First-principles data

α-Co₂Si(100), t_film = 4.8 Å
functional: GGA-PBEsol
work function φ: 4.7 eV

Al₂InP₂As (Cm)
functional: r²SCAN+D3(BJ)
remark: doubtful: it includes the strain energy of another functional's geometry
mixing energy relative to In₃P₂As and Al₃P₂As in the Cm structure: 13.56 meV atom⁻¹

ilmenite CdSnO3 (R-3), (0001) surface, 10.0 Å film
functional: GGA-PBEsol
VBM depth below vacuum: 6.4 eV

GaS, As(S) defect in a sheet, 1 out of 18
functional: HSE06@PBE
theoretical largest eigenvalue gap in the neighborhood of the Fermi level: 2.187 eV
theoretical HOMO-LUMO gap: 0.784 eV
highest spin moment of any atom: 0.187 μB

H2CdO2, P substituting for O in a sheet, 12.5% P
functional: DFT-LDA
remark: doubtful
work function φ: 3.3 eV

Ga₃Al₂PSb₄(100) (Imm2), t_film = 6.4 Å
functional: GGA-PBE
remark: doubtful: it includes the strain energy of another functional's geometry
γ_surf: 0.5 J/m2

Ga₂AlSb₃ (C222₁)
functional: r²SCAN+D3(BJ)-ATM
remark: doubtful: it includes the strain energy of another functional's geometry
ΔHf: -0.2 eV per atom

InAlAsP(11-20) (P3m1), t_film = 4.1 Å
functional: GGA-PBEsol
E_vac − E_CBM: 3.5 eV